- Mn₂TbB₂ [I4/mmm, tetragonal]: PBEsol+SOC (remark: not the ground state) net magnetic moment 1.6 μB per atom
- La2FeSn [R3m]: PBEsol (remark: not the ground state) net magnetic moment 0.2 μB per atom
- Fe5Ga [C2/m], +0.8% uniaxial strain along [010]: HSE06 net magnetic moment 2.3 μB per atom
- CsErS2 [R-3m], -1.2% biaxial strain in the (0001) plane: HSE06 net magnetic moment 0.8 μB per atom